Calculations on the neutral Pt vacancy (8-fold site) in tetragonal Nb4Pt5Sn5 intermetallic (I-4, no. 82) (pure-element reservoirs, 28-atom supercell) with r²SCAN yield an E_form of 4.3 eV.

With PET-OMat-S (machine-learned potential), we obtain for a neutral N interstitial in orthorhombic Y4AsTe3 (Cmmm, no. 65) (pure-element reservoirs, 32-atom supercell) an E_form of -1.0 eV.

With HSE, we obtain for a neutral Ir vacancy (site 3 of 3) in Mo2CrIr5 (Amm2) (32-atom cell, from the pure elements) (remark: doubtful: it includes the strain energy of another functional's geometry) an E_form of 3.9 eV.

With BEEF-vdW, we obtain for a neutral Se vacancy (4-fold site) in Ag4Sn3Se8 (R-3m) (30-atom cell, from the pure elements) (remark: doubtful: it includes the strain energy of another functional's geometry) an E_form of 1.9 eV.

With LDA, we obtain for a neutral P-on-Al antisite in Ga2Al2P3Sb (C2) (32-atom cell, from the pure elements) (remark: doubtful: it includes the strain energy of another functional's geometry) an E_form of 2.5 eV.

With r²SCAN, we obtain for neutral interstitial Ir in monoclinic IrGe4 (iridium germanide) (C2/c, no. 15) (30-atom simulation cell, Ir-rich chemical potentials) (remark: doubtful: the cells may differ in a second way, such as a distortion that only some of them made, so their differences needn't come from the stated change) an E_form of -0.3 eV.

Calculations on a neutral Ca antisite on the Mg site in trigonal CaMgIn intermetallic (P31m, no. 157) (pure-element reservoirs, 27-atom supercell) with r2SCAN-L (remark: doubtful: it includes the strain energy of another functional's geometry) yield an E_form of 0.1 eV.

With GGA-PBEsol, we obtain for the neutral Al vacancy (site 2 of 3) in tetragonal Y2NiAl8 intermetallic (P4/mmm, no. 123) (pure-element reservoirs, 33-atom supercell) an E_form of 1.6 eV.

Calculations on the neutral Co vacancy (site 1 of 5) in monoclinic IrCo5 intermetallic (Cm, no. 8) (36-atom simulation cell, Co-rich chemical potentials) with r²SCAN yield an E_form of 1.7 eV.

Calculations on a neutral Ti vacancy in TiCoAl5 (P4/mmm) (28-atom cell, from the pure elements) with LDA (remark: doubtful: it includes the strain energy of another functional's geometry) yield an E_form of 1.7 eV.

Calculations on a neutral Zn vacancy in Cu4ZnAl3 (Pmma) (32-atom cell, from the pure elements) with rMS-RPBEl (remark: doubtful: it includes the strain energy of another functional's geometry) yield an E_form of 0.9 eV.

With HSE, we obtain for the neutral K vacancy in orthorhombic KTaO3 (potassium tantalum oxide) (Cmmm, no. 65) (pure-element reservoirs, 30-atom supercell) (remark: doubtful: it includes the strain energy of another functional's geometry) an E_form of 4.8 eV.

Calculations on a neutral Al antisite on the Mg site (10-fold site) in tetragonal BaMg8Al4 intermetallic (I4/mmm, no. 139) (pure-element reservoirs, 52-atom supercell) with HSE (remark: doubtful: it includes the strain energy of another functional's geometry) yield an E_form of 0.0 eV.

Calculations on the neutral Mo vacancy (site 2 of 3) in monoclinic Nb6Mo5Al intermetallic (C2/m, no. 12) (pure-element reservoirs, 24-atom supercell) with GGA-PBEsol yield an E_form of 3.0 eV.

With r²SCAN, we obtain for the neutral Ni vacancy (4-fold site) in tetragonal Sr2PdNi3As4 (strontium palladium nickel arsenide) (P-4m2, no. 115) (pure-element reservoirs, 30-atom supercell) an E_form of 0.1 eV.

With optB88-vdW, we obtain for a neutral Ge vacancy in MgRuIrGe (F-43m) (32-atom cell, from the pure elements) (remark: doubtful: it includes the strain energy of another functional's geometry) an E_form of 4.0 eV.

With GGA-PBEsol, we obtain for a neutral In-on-Ga antisite (next to 1 As and 3 P) in In2GaP2As (Cm) (36-atom cell, from the pure elements) (remark: doubtful: it relaxed to a cell whose proportions differ from the given one's by over 8%) an E_form of 0.2 eV.

With r²SCAN, we obtain for the neutral In vacancy (site 4 of 4) in monoclinic CaCu4In8 intermetallic (C2/m, no. 12) (pure-element reservoirs, 26-atom supercell) an E_form of -0.1 eV.

With PET-OMAD-S (machine-learned potential), we obtain for the neutral S vacancy (site 4 of 6) in monoclinic ordered Hg0.5Zn0.5S (Pm, no. 6) (pure-element reservoirs, 24-atom supercell) an E_form of 2.2 eV.

Calculations on the neutral Ce vacancy (14-fold site) in rhombohedral Ce5Fe2B6 (cerium iron boride) (R-3m, no. 166) (pure-element reservoirs, 52-atom supercell) with GGA-PBEsol (remark: doubtful: this method may have relaxed the cell to another structure than the given one) yield an E_form of 2.7 eV.

Calculations on a neutral Sb antisite on the Mg site in orthorhombic CaMgSb2 (calcium magnesium antimonide) (Pmmn, no. 59) (pure-element reservoirs, 32-atom supercell) with r²SCAN yield an E_form of 2.5 eV.

With SevenNet-l3i5 (machine-learned potential), we obtain for a neutral Ni-on-Co antisite in CoNiW2P4 (P-3m1) (32-atom cell, from the pure elements) an E_form of 0.3 eV.

Calculations on the neutral Ni vacancy (next to 8 Mn and 4 Ni) in orthorhombic Mn5PtNi6 intermetallic (Pmmm, no. 47) (pure-element reservoirs, 24-atom supercell) with BEEF-vdW (remark: doubtful: it includes the strain energy of another functional's geometry) yield an E_form of 1.6 eV.

Calculations on the neutral C vacancy (site 1 of 2) in monoclinic Ti8C3N2 (C2/m, no. 12) (pure-element reservoirs, 26-atom supercell) with r²SCAN yield an E_form of 2.7 eV.